| Formula | Case | Method | Remark | Quadrupole coupling C_Q of ¹⁷O [MHz] |
|---|---|---|---|---|
| underdense amorphous InGaZnO4 of density 4.75 g/cm³ | O atom (bonded to 2 Ga and 1 Zn; 2.82 Å from the defect) at an O vacancy holding one H (charge -1; as H on metal; the missing O was bonded to 2 In and 1 Ga; nearest metals Ga at 1.7 Å, In at 2.6 Å, Ga at 3.2 Å, Zn at 3.3 Å and In at 3.5 Å) | HSE06 on r2SCAN geometries | such values missed their lab check; a learned potential made the glass; it may ionize in a larger cell; metals trap two of the electrons, and in HSE06 such forms are almost never as stable as charge +1; the sign means little, as η is near 1 | 5.35 |